Computed values

crystal; symmetry; theory; result
Rh2Zn3Sn2; P63/mmc; r2SCAN meta-GGA; "C11 176 GPa; C12 106 GPa; C13 93.6 GPa; C33 192 GPa; C44 43.3 GPa"
MnV4S8; C2/m; r2SCAN meta-GGA; "closest V–S contact distance 2.32 Å; closest Mn–S contact distance 2.51 Å"
YMgRh2; P4/mmm; r2SCAN meta-GGA; D(E_F) 0.34 per eV per atom
PtBi4; I41/a; r²SCAN+rVV10; "average QTAIM atomic volume of Pt 23.5 Å³; average QTAIM atomic volume of Bi 30.0 Å³"
scandium trialuminide (ScAl3); I4/mmm; r2SCAN meta-GGA; "lightness (L*) 82; a* value -2; CIE b* 4; C*_ab 5"
CaAu3Si2; C2/m; r2SCAN meta-GGA; "average net Bader charge per Ca atom 1.46 e; average net Bader charge per Au atom -0.84 e; average net Bader charge per Si atom 0.53 e"
Dy3CuGeS7; P63; r2SCAN meta-GGA; "ab-plane hole mass 0.91 mₑ; m_h* along c 3.4 mₑ"
Sr2CaSn6; C2/m; r2SCAN meta-GGA; "average net Bader charge per Sr atom 1.37 e; average net Bader charge per Ca atom 1.33 e; average net Bader charge per Sn atom -0.68 e"
jalpaite (Ag3CuS2); -; r2SCAN meta-GGA; "ab-plane hole mass 0.49 mₑ; m_h* along c 4.5 mₑ"
Sr2Pt4InSn3; P-4m2; r2SCAN meta-GGA; "tin 5s occupation number per atom 1.5; barycentre of the filled part of the Sn 5s band referenced to the Fermi energy -7.79 eV; tin 5p occupation number per atom 2.9; barycentre of the filled part of the Sn 5p band referenced to the Fermi energy -3.32 eV"
TlDySe2; R-3m; r²SCAN+rVV10; "Tl-site V_zz -6.29 ×10²¹ V/m²; η of the EFG at Tl 0.00; Se-site V_zz 2.61 ×10²¹ V/m²; η of the EFG at Se 0.00"
AuSbF6; P-1; r²SCAN shifted to the HSE06 gap; "static refractive index n(0) 1.56; high-frequency dielectric constant ε_∞ 2.43; RI at 589 nm 1.58; Δn (long-wavelength limit) 0.044; refractive-index anisotropy at 589 nm 0.060; Abbe number 27"